Simulation summary

Task: estimate the r²SCAN+rVV10 result for HgIO3 (P-1) (window: 120 230).
Answer: strongest Raman line between 120 and 230 cm⁻¹ 143 cm⁻¹, scattering efficiency of the strongest Raman line between 120 and 230 cm⁻¹ 183.2 10⁻⁹ per cm and steradian, scattering efficiency of all the Raman lines between 120 and 230 cm⁻¹, longitudinal ones aside 470.5 10⁻⁹ per cm and steradian, share of the strongest Raman line between 120 and 230 cm⁻¹ in the area of all above 50 cm⁻¹, longitudinal ones aside 4 % and highest vibration at Γ, without the longitudinal shift 807 cm⁻¹